Y2Ag (I4/mmm) by DFT (r2SCAN) -> shear modulus 27 GPa, Young's modulus 70 GPa
YRh4Ga3 (P4/mmm) by DFT (r2SCAN) -> shear modulus 67 GPa, Young's modulus 178 GPa
Ba3Ag4Sn4 (Immm) by DFT (r2SCAN) -> shear modulus 19 GPa, Young's modulus 51 GPa
SrPdAs (P6_3/mmc) by DFT (r2SCAN) -> shear modulus 31 GPa, Young's modulus 82 GPa
AgCuZnSiTe4 (I-4) by DFT (r2SCAN) -> shear modulus 22 GPa, Young's modulus 57 GPa
Hf3Cr2Ga6 (Pmmn) by DFT (r2SCAN) -> shear modulus 73 GPa, Young's modulus 180 GPa
Mn2CrSbO6 (R3) by r2SCAN+U+rVV10 -> shear modulus 61 GPa, Young's modulus 164 GPa
CaAu4Sn12 (Im-3) by DFT (r2SCAN) -> shear modulus 19 GPa, Young's modulus 53 GPa
tetragonal PdS by DFT (r2SCAN) -> shear modulus 36 GPa, Young's modulus 98 GPa
Mg4Ag5In (R-3m) by DFT (r2SCAN) -> shear modulus 30 GPa, Young's modulus 79 GPa
monoclinic LaVO4 by DFT (r2SCAN) -> shear modulus 42 GPa, Young's modulus 112 GPa
Gd5Y3O12 (C2/c) by DFT (r2SCAN) -> shear modulus 61 GPa, Young's modulus 161 GPa
Tl2Ca3O6 (Pbam) by DFT (r2SCAN) -> shear modulus 49 GPa, Young's modulus 129 GPa
MnPdF6 (R-3) by r2SCAN+rVV10 -> shear modulus 31 GPa, Young's modulus 78 GPa
Rb2CuVS4 (Fddd) by DFT (r2SCAN) -> shear modulus 11 GPa, Young's modulus 28 GPa
K2P2S6 (Immm) by r2SCAN+rVV10 -> shear modulus 7 GPa, Young's modulus 19 GPa
Lu2ZnS4 (Pnma) by DFT (r2SCAN) -> shear modulus 35 GPa, Young's modulus 90 GPa
CrTi2O6 (C2/m) by r2SCAN+U -> shear modulus 109 GPa, Young's modulus 281 GPa
HfRu3Ga2 (P-3m1) by DFT (r2SCAN) -> shear modulus 102 GPa, Young's modulus 265 GPa
Y2PdZn (Amm2) by DFT (r2SCAN) -> shear modulus 16 GPa, Young's modulus 45 GPa
CaRh2Si (P6_3/mmc) by DFT (r2SCAN) -> shear modulus 62 GPa, Young's modulus 161 GPa
La6CoPd2 (P2_1/c) by DFT (r2SCAN) -> shear modulus 11 GPa, Young's modulus 31 GPa
InSn2I5 (I4/mcm) by r2SCAN+rVV10 -> shear modulus 10 GPa, Young's modulus 24 GPa
MgGa2SnN4 (I-4) by DFT (r2SCAN) -> shear modulus 85 GPa, Young's modulus 218 GPa
Sc15MnC8 (P3m1) by DFT (r2SCAN) -> shear modulus 33 GPa, Young's modulus 87 GPa
Zr6FeBi2 (P-62m) by DFT-LDA -> shear modulus 60 GPa, Young's modulus 155 GPa
cubic Laves phase YIr2 by DFT (r2SCAN) -> shear modulus 91 GPa, Young's modulus 240 GPa
LiNbN2 (R-3m) by DFT (r2SCAN) -> shear modulus 101 GPa, Young's modulus 246 GPa
Y9Ga5S21 (R3) by DFT (r2SCAN) -> shear modulus 30 GPa, Young's modulus 78 GPa
SrPtIn4 (Cmcm) by r2SCAN+rVV10 -> shear modulus 32 GPa, Young's modulus 83 GPa
YGa (Cmcm) by DFT (r2SCAN) -> shear modulus 49 GPa, Young's modulus 121 GPa
CdIn2SiN4 (I-42m) by DFT (r2SCAN) -> shear modulus 71 GPa, Young's modulus 186 GPa